DFT results

| Crystal | Space group | Case | Theory | Remark | Result | experiment |
|---|---|---|---|---|---|---|
| rock-salt HfC | Fm-3m | neutral Hf vacancy, 32-atom cell | DFT (PBE) | - | electronic DOS in a window of about ±0.4 eV centered on the Fermi energy 0.241 states/eV per atom | - |
| CdHgPCl | R3m | - | PBE+D3(BJ) | doubtful | Hill-averaged shear modulus GH 6.49 GPa; E_VRH 18.17 GPa; c11 74.41 GPa; c12 42.75 GPa; c13 11.56 GPa; c33 31.08 GPa | - |
| W2MoC3 | P-6m2 | substitutional B on the C site (next to 6 W), 1 in 12 | r2SCAN meta-GGA | - | energy of substitution 0.81 eV | - |
| MnCoPdNi | Pmm2 | - | SevenNet-0 (machine-learned potential) | - | lowest ω_opt(Γ) (< 0 if imaginary) 64.03 cm⁻¹ | - |
| ordered MoSe0.5Te1.5 | Pm | free-standing 2D crystal, 2 layers | DFT-LDA | doubtful | work function Φ 4.71 eV | - |
| InGa2AlO6 | Cm | - | DFT (PBEsol) | - | mass per unit volume 5.657 g/cc; mean nearest-neighbour (NN) spacing 1.880 angstrom; cell length a 12.42 angstrom; length of lattice vector b 3.096 angstrom; length of lattice vector c 5.918 angstrom; lattice angle β of the conventional cell 103.3 ° | - |
| Ag3Cu3Sn2 | Pm | - | DFT (PBEsol) | - | cell length a 4.879 angstrom; length of lattice vector b 4.433 angstrom; length of lattice vector c 5.960 angstrom | - |
| wurtzite indium(III) phosphide | - | (11-20) slab, 6.3 Å film | DFT (PBE) | - | surface energy per unit area 0.56 J/m² | InP (F-43m): surface energy = 0.86 J/m² ((110) face, fracture surface energy) |
| HfGeO4 (hafnium germanate) | Cmmm | (100) slab, 12.9 Å film | SCAN | - | EA 6.51 eV | - |
| BiSbS3 | - | substitutional Sn on the Bi site in a sheet, 1 in 4 | LAK | doubtful | net μ_spin per cell 1 μ_B | - |
| Ga3PAsSb | P3m1 | neutral As on the P site, 24-atom cell | r2SCAN+rVV10 | - | electronic DOS in a window of about ±0.4 eV centered on the Fermi energy 0.024 states/eV per atom | - |
| LiScS2 | P3m1 | substitutional N on the S site (site 6 of 6), 1 in 18 | AM05 | doubtful: the moment doesn't fit the electron count, so bands are partly filled on this k-mesh | net μ_spin per cell 0.748 μ_B; largest local magnetic moment (spin contribution) 0.200 μ_B | - |
| MnAlGe (manganese aluminum germanide) | - | (001)-oriented film, about 12 Å thick, with Ga for the outermost Al | DFT (PBEsol) | - | electronic DOS in a window of about ±0.2 eV centered on the Fermi energy 0.510 states/eV per atom; electron spin polarization in an energy window around EF -12.14 %; largest local magnetic moment (spin contribution) 2.072 μ_B | - |
| Li3N | P6/mmm | (10-10) surface, 9.4 Å film | r2SCAN meta-GGA | - | EA 1.69 eV | - |
| Hf2TiS6 | C2/m | free-standing 2D crystal, 2 layers | optB86b-vdW | - | EA 5.77 eV | - |
| ferroelectric LN | R3c | substitutional Mn on the Li site, 12.5% Mn | DFT (PBE) | - | cell length a 5.214 angstrom; length of lattice vector c 14.03 angstrom; mean distance between the dopant and its 6 nearest neighbours 2.185 angstrom; relative change in volume per atom 1.029 % | - |